Computed values

Crystal	Case	Functional	Remark	Electric quadrupole coupling constant C_Q of the O-17 nucleus [MHz]
amorphous InGaZnO4 (cooled at 270 K/ps)	O atom (bonded to 3 In and 2 Zn at 2.14 to 2.36 Å), defect-free, quenched sample 7	HSE06 on r2SCAN geometries	such values missed their lab check; a learned potential made the glass	2.02